## fluorinated monoclinic HfO2(-111), with 18.3 F per nm², etch step *HfF4 + *O + HF(g) + HF(g) → *HfF4-F + *O-H + HF(g) (HF splitting its H-F bond over HfF4 and O, with a second HF as the proton's relay), at a site where one Hf atom starts bonded to O at 1.96, O at 1.98, O at 2.22, F at 2.01, F at 2.05, F at 2.14, F at 2.34 Å, 1.31 nm² cell
ωB97M-V//r2SCAN+rVV10 results
remark: not checked against measurements; the product is barely a minimum; the surface is metastable, as it has a lower form
ΔE from separated reactants to adsorbed products, prior to desorption: 0.11 eV